Computed values

| crystal | symmetry | system | theory | electron affinity at the semilocal level [eV] | ionisation potential from a semi-local functional [eV] |
|---|---|---|---|---|---|
| orthorhombic ZnSiN2 | Pna21 | (100) surface | r2SCAN+rVV10 | 2.58 | 6.47 |